Calculated properties

Q: What does DFT (r2SCAN) give for a substitutional Os impurity at the B site (Os(B)) in zirconium boride (P6/mmm, no. 191) (remark: not checked against measurements; may not be converged with the cell's size)?
A: The dissolution energy of Os with elemental bulk Os and B as reference states is 6.38 eV.

Task: estimate the ωB97M-V//ωB97X-D3(BJ) result for the reactant complex for gas-phase abstraction from AlF3 by GeH3 to give AlF2 and GeH3F (S = 1/2) (remark: not checked against measurements).
Answer: relative enthalpy at 298 K (vs. separated reactants) -28.7 kJ/mol

Task: estimate the HSE06//r2SCAN+rVV10 result for fluorinated anatase TiO2(001), with 4.7 terminal F per nm², after replacing 0.8 O per nm² by 2 F each (1.28 nm² cell) (remark: a rebuilt layer, which a real surface needn't reach).
Answer: HOMO level of the slab's upper half relative to vacuum -9.73 eV and lowest unoccupied eigenvalue of the upper half of the slab, aligned to the vacuum level -5.78 eV

Q: What does DFT (PBEsol) give for a 6-atom Nb cluster on hydroxylated α-Al2O3(0001), with 15.3 bridging OH per nm² (lowest total energy among the structures sampled, no cluster-surface reaction) (remark: the same calculation in r2SCAN+rVV10 missed its lab check; may include a change of the surface itself; rests on an intact structure that is metastable against reacting with the surface)?
A: The per-atom dissociation energy of the supported cluster into isolated adatoms is 3.68 eV, the adatom detachment energy (one atom, final state an isolated adatom) is 4.61 eV, the E_form per atom (vs. bulk metal) is 2.57 eV, the fragmentation energy, N → 4 + 2 atoms, both fragments adsorbed is 5.29 eV and the fragmentation energy, N → 3 + 3 atoms, both fragments adsorbed is 6.03 eV.

Task: estimate the hybrid DFT (HSE06) result for Ga on As's site next to a vacancy of As in zinc-blende GaAs (F-43m) (net spin 1 μB at charge 0 and 0 μB at charge -1, in a metastable form at charge -1).
Answer: ε(0/−) − E_v 0.59 eV and E_c − ε(0/−) 0.76 eV

Q: What does detailed balance with unit sticking on r2SCAN+rVV10//rev-vdW-DF2 give for the C2H2 adsorbate on Rh(100) (remark: the same calculation in rev-vdW-DF2 missed its lab check on binding energies)?
A: The log10 k_des(200 °C) in s⁻¹ is -21.6, the log10 k_des(300 °C) in s⁻¹ is -14.9 and the log10 k_des(400 °C) in s⁻¹ is -10.2.

Q: What does BEEF-vdW on rev-vdW-DF2 geometries give for an ordered monolayer of the carboxylic acid C12H25NO2 (R-COOH → RCOO* + ½ H2, R = 11-aminoundecyl) on (110) face of bare molybdenum (Γ = 4.09 molecules nm⁻², 2/cell) (remark: not checked against measurements; a carboxylate has bent over, and binds through its carbon too)?
A: The average reaction energy per adsorbate (uncoated surface and gas as reference, negative = favourable) is -2.41 eV.

Task: estimate the RPBE on rescaled r2SCAN geometries result for a free-standing (001) slab, 3.08 nm thick, of diplatinum silicide (I4/mmm, no. 139) (21 atomic layers thick, Si-terminated top and bottom, current in the [110] direction at 300 K) (remark: not checked against measurements).
Answer: ballistic Landauer conductance per unit width at μ − E_F = -0.2 eV 16.1 G₀/nm, ballistic Landauer conductance per unit width at μ − E_F = -0.1 eV 14.8 G₀/nm, ballistic Landauer conductance per unit width at μ − E_F = +0.1 eV 14.5 G₀/nm and ballistic Landauer conductance per unit width at μ − E_F = +0.2 eV 14.4 G₀/nm

Task: estimate the rev-vdW-DF2 result for the reaction Ni(PF3)* → Ni* + PF3* on Ni-terminated δ-Ni2Si(100) (axes b < a < c) precovered with 15.3 Si per nm² (surface cell area 1.05 nm²) (remark: this method missed its lab check on clean surfaces' barriers; it binds differently on the clean surface; the clean surface's value is doubtful).
Answer: change in transition-state energy from the clean surface, with both energies relative to the gas 0.41 eV

Q: What does DFT (r2SCAN) give for a complex of a substitutional S impurity at the O site and an O vacancy (S(O)–V(O)) in monoclinic hafnium dioxide (at O sites with 3 Hf neighbors (average 2.08 Å) and 3 Hf neighbors (average 2.08 Å), spin moment 1 μB in the +3 charge state and 0 μB in the +2 charge state, with the +3 charge state in a metastable structure) (remark: it has rearranged away from the named sites; one charge is never the lowest (negative U); from an extrapolated curve; such values missed their lab check)?
A: The E_rel (q = +3, from the q = +2 geometry) is 0.78 eV and the dimensionless Huang–Rhys coupling constant S for the defect relaxing in charge state +3 from its charge +2 geometry is 25.

Task: estimate the r2SCAN on HSE06 geometries result for a complex of a substitutional B impurity at the Si site and a substitutional N impurity at the O site (B(Si)–N(O)) in hafnon (hafnium orthosilicate) (charge -1, spin 1/2, about Cs symmetry, nucleus: Hf with 7 O at 2.12 to 2.30 Å and 1 N at 2.18 Å, 2.18 Å from the atom with the most spin) (remark: the isotropic part lacks core polarization).
Answer: isotropic hyperfine coupling constant of ¹⁷⁷Hf -29.2 MHz and ¹⁷⁷Hf anisotropic hyperfine parameter b (A∥ = a + 2b) 1.27 MHz

Q: What does LC-ωPBE-D3(BJ)/SMD//B3LYP-D4 give for the aqueous cleavage of the In-O bond of In(OH)2(H2O)-OSn(OH)3 (a cluster model of an oxide of In, Ga, Zn or Sn, such as IGZO or ITO) by oxalic acid (3 additional explicit H₂O, etchant at 1 mol L⁻¹, path starting with binding of the new group at the metal center) (remark: this method missed its lab check; no saddle was found, so a constrained structure stands in for it; includes the metal's uptake of water; the metal may hold too few waters; forms with a further bridge, which can be much lower, were left out)?
A: The ΔG_TS2 relative to the free reactants (In-O bond forming, T = 25 °C) is -87.0 kJ/mol.

Task: estimate the r2SCAN-D4//ωB97X-D3(BJ) result for the reactant complex of the gas-phase reaction MoCp2 + Si(OH)(OSiH3)3 → MoH(OSi(OSiH3)3)Cp2 (triplet; second reactant: a molecular model of a lone silanol; surface modeled: silica) (remark: not checked against measurements).
Answer: relative enthalpy at 298 K (vs. separated reactants) -43.5 kJ/mol

Q: What does DD-r2SCAN give for Fe on Ga's site next to Zn on Ga's site in wurtzite GaN (P63mc) (net spin 4 μB at charge 0 and 5 μB at charge -1, in a metastable form at charge 0) (remark: such barriers missed their lab check, and real ones can be far lower)?
A: The classical barrier to electron trapping by the defect in charge state 0, from configuration-coordinate curves is 2.43 eV and the activation barrier for capture of a hole at charge -1, Marcus model is 0.11 eV.

Q: What does r2SCAN with half a core hole give for an O atom (neighbours Ga at 1.84 Å (which has 4 O), Ga at 1.86 Å (4 O), In at 2.13 Å (5 O); 2.41 Å from the defect) at an O vacancy (charge +2; the missing O was bonded to 2 In and 1 Ga; nearest metals Ga at 2.1 Å, In at 2.2 Å, In at 2.3 Å, In at 3.1 Å and Zn at 3.4 Å) in In-Ga-Zn oxide (amorphous, 3:1:1 metal atomic ratio) (broadened by 1 eV, energy scale aligned to the experimental peak of ZnO) (remark: such values missed their lab check; a learned potential made the glass)?
A: The O K-edge absorption onset at a cross section of 0.25 Mb is 532.48 eV, the O K-edge XAS centroid (528–548 eV) is 538.95 eV and the energy of the absorption maximum in the single-peaked O K-edge spectrum is 536.9 eV.

Q: What does r2SCAN on r2SCAN+rVV10 geometries give for the reaction Si-N + HBr → Si-Br + H-N of one molecule with one Si-N bond in non-crystalline SiBCN with 8 atom % H (represented by Si28B24N54C8H10) (one representative 1.67 Å bond, attacked Si coordinated by 3 N and 1 C, leaving N by 3 Si at 124° and 140° to that bond) (remark: barely checked against measurements; the glass is a bond-switching model; other bonds change too; this glass's gap and easiest reactions may be those of defects; probably about 0.2 eV too low, to judge by coupled cluster on molecules; the attacked bond doesn't fully break)?
A: The transition-state energy relative to the gas-phase molecule and pristine glass is 7.22 eV and the barrier height from the molecule's lowest-energy configuration adjacent to the bond is 0.17 eV.

Q: What does hybrid DFT (HSE06) give for Ge on Y's site in cubic Y2O3 (Ia-3) (charge 0, spin 1/2, on the Y site with 6 O at a mean 2.28 Å, about C3 symmetry, nucleus: Y with 6 O at 2.24 to 2.35 Å, 3.79 Å from the atom with the most spin, mean of 3 alike) (remark: this charge is never the stable one; the isotropic part lacks core polarization)?
A: The ⁸⁹Y HFC principal value (smallest in magnitude) is -4.81 MHz, the ⁸⁹Y principal hyperfine coupling constant (intermediate in magnitude) is -4.84 MHz and the largest-magnitude principal value of the ⁸⁹Y hyperfine tensor is -6.65 MHz.

Q: What does binary-encounter-Bethe (BEB) theory on G0W0 levels//ωB97X-D3(BJ) give for gaseous HfCp2H (name: bis(cyclopentadienyl)hydridohafnium) (remark: not checked against measurements)?
A: The rate coefficient for ionization by electron impact (Maxwell–Boltzmann distribution, k_BT_e = 2 eV) is 2.6e-15 m³/s, the rate coefficient for ionization by electron impact (Maxwell–Boltzmann distribution, k_BT_e = 3 eV) is 1.3e-14 m³/s, the rate coefficient for ionization by electron impact (Maxwell–Boltzmann distribution, k_BT_e = 5 eV) is 6e-14 m³/s and the rate coefficient for ionization by electron impact (Maxwell–Boltzmann distribution, k_BT_e = 10 eV) is 2.5e-13 m³/s.

Task: estimate the PW6B95-D3(BJ)//ωB97X-D3(BJ) result for the gas-phase reaction of RhH(PF3)3 with NH3 giving the oxidative-addition product RhH2(NH2)(PF3)3 (remark: the same calculation in ωB97M-V missed its lab check on transition metals' reaction enthalpies; a species has a lower, rearranged form; a species is a high-lying triplet, not what would really form).
Answer: enthalpy change from reactants to products at 298 K 268.6 kJ/mol

Task: estimate the PBEsol on r2SCAN geometries result for vacancy-assisted K migration in intermetallic IrAl (Pm-3m, no. 221) (substitutional on the Ir site, paired with V_Ir) (remark: not checked against measurements).
Answer: E_b(solute–vacancy), with E_b > 0 for attraction 0.09 eV

Task: estimate the DFT (r2SCAN) result for S-doped Σ7 (0001) twist grain boundary in hcp Ru (solute coverage of one atom per 1.33 nm²) (remark: not checked against measurements).
Answer: E_seg^FS (substitutional site in bulk Ru → most stable site on either fracture surface, negative = bound) -4.79 eV

Q: What does hybrid DFT (HSE06) give for an In dangling-bond defect (two In–P back bonds, one In–O) in the interfacial region of Al2O3 on In-terminated InP(001) (0.4 Å into the InP from interface 2, the lower cation-terminated (001) face of InP against Al2O3, total charge 0, reaction: In-H + H′2 → In-H′ + HH′) (remark: one path at one site in one model; the products have a lower arrangement; not checked against measurements)?
A: The ΔE of the final state (reference: passivated site alone at q = 0 and free H2) is 0.37 eV.

Q: What does HSE06 on r2SCAN geometries give for an O atom (bonded to 3 Ga; 2.76 Å from the defect) at interstitial H (charge +1; as a hydroxyl; nearest metals Ga at 2.4 Å, Ga at 2.4 Å, Ga at 2.5 Å, Ga at 2.5 Å and Ga at 2.6 Å) in amorphous Ga2O3 (a-Ga2O3) (remark: such values missed their lab check; a learned potential made the glass)?
A: The nuclear quadrupole coupling constant C_Q of ¹⁷O is 4.66 MHz.

Task: estimate the DFT (PBEsol) result for a Hf monomer on Ti(0001) (remark: the same calculation in r2SCAN+rVV10 missed its lab check on metal adatoms; the program warned about an electronic state).
Answer: adatom adsorption energy E_ads (gas-phase atom as zero, negative if bound) -6.032 eV